{"compound": "Sc4SnSe3", "space_group": "I4/mmm", "method": "DFT-PBEsol", "bulk modulus [GPa]": 82}
{"compound": "CaRh2O4", "space_group": "Cmcm, orthorhombic", "method": "DFT-PBEsol", "bulk modulus [GPa]": 194}
{"compound": "Co3Ni", "space_group": "Pm-3n, cubic", "method": "DFT-r2SCAN", "bulk modulus [GPa]": 214}
{"compound": "Ti2Fe4AlSiH", "space_group": "Pmmm, orthorhombic", "method": "DFT-PBEsol", "bulk modulus [GPa]": 225}
{"compound": "type-VIII clathrate Si", "expt.": "Si (cubic diamond, Fd-3m): bulk modulus 98 GPa (298 K)", "method": "DFT-r2SCAN", "bulk modulus [GPa]": 87}
{"compound": "Hf8O15F2", "space_group": "P-1, triclinic", "method": "DFT-r2SCAN", "bulk modulus [GPa]": 144}
{"compound": "BeAlGeN3", "space_group": "Cmc21, orthorhombic", "method": "DFT-r2SCAN", "bulk modulus [GPa]": 206}
{"compound": "Zr2IrAl3", "space_group": "P63/mmc, hexagonal", "method": "DFT-r2SCAN", "bulk modulus [GPa]": 152}